First-principles data

Compound & System & Theory & Remark & Result \\
\hline
amorphous indium gallium zinc oxide with an atomic ratio of In:Ga:Zn = 3:2:1 & O atom (bonded to 2 Ga and 1 Zn at 1.86 to 1.99 Å), quenched sample no. 8, free of defects & r²SCAN & such values missed their lab check; a learned potential made the glass & NQCC C_Q for ¹⁷O 5.60 MHz; EFG tensor asymmetry 0.67 \\
a-InGaZnO4 model prepared by cooling at 270 K/ps & O atom (bonded to 2 Ga and 1 Zn; 2.64 Å from the defect) at an O vacancy with one H 2.1 Å away (charge -1; as H on metal; the missing O was bonded to 1 Ga and 3 Zn; the metals nearest to the vacant site are Ga at 1.7 Å, Zn at 1.8 Å, Zn at 2.0 Å, Zn at 2.6 Å and Zn at 2.7 Å) & LAK on r2SCAN geometries & such values missed their lab check; a learned potential made the glass; it may ionize in a larger cell; metals trap two of the electrons, and in HSE06 such forms are almost never as stable as charge +1; includes a lasting rearrangement of the glass & NQCC C_Q for ¹⁷O -4.22 MHz \\